Computed values

At the HSE06 on r2SCAN geometries level, an O atom (bonded to 1 In, 1 Ga and 2 Zn; to 2 Ga and 2 Zn without the defect; 3.01 Å from the defect) at interstitial H (charge -1; as a hydroxyl; nearest metals Ga at 2.3 Å, Zn at 2.5 Å, Zn at 2.6 Å, In at 3.0 Å and Zn at 3.1 Å) in amorphous phase of InGaZnO4 (3 K/ps quench) (remark: such values missed their lab check; a learned potential made the glass; it may ionize in a larger cell; metals trap two of the electrons, and in HSE06 such forms are almost never as stable as charge +1) shows a nuclear quadrupole coupling constant C_Q of ¹⁷O of -2.26 MHz.
According to HSE06 on r2SCAN geometries, an O atom (bonded to 2 In and 1 Zn at 1.83 to 2.17 Å) in amorphous oxide with a metal composition of In:Ga:Zn = 2:1:1 (defect-free quenched configuration #1) (remark: such values missed their lab check; a learned potential made the glass) has a nuclear quadrupole coupling constant C_Q of ¹⁷O of 4.94 MHz.
According to HSE06 on r2SCAN geometries, an O atom (bonded to 2 In and 1 Ga; to 3 In and 1 Ga without the defect; 2.90 Å from the defect) at an O vacancy holding one H (charge +1; as H on metal; the missing O was bonded to 2 In, 1 Ga and 1 Zn; nearest metals Zn at 1.8 Å, In at 2.0 Å, In at 2.1 Å, Ga at 2.8 Å and Ga at 3.5 Å) in amorphous oxide with a metal composition of In:Ga:Zn = 3:1:2 (remark: such values missed their lab check; a learned potential made the glass) has a nuclear quadrupole coupling constant C_Q of ¹⁷O of 4.18 MHz.
According to r2SCAN, an O atom (bonded to 2 In and 2 Zn; 2.79 Å from the defect) at an O vacancy holding one H (charge +1; as H on metal; the missing O was bonded to 1 In, 1 Ga and 2 Zn; nearest metals Zn at 1.8 Å, Zn at 2.1 Å, In at 2.5 Å, Ga at 2.9 Å and Zn at 3.4 Å) in amorphous In-Ga-Zn oxide (In:Ga:Zn = 4:2:3) (remark: such values missed their lab check; a learned potential made the glass) has a nuclear quadrupole coupling constant C_Q of ¹⁷O of 3.13 MHz and an electric field gradient asymmetry parameter of 0.80.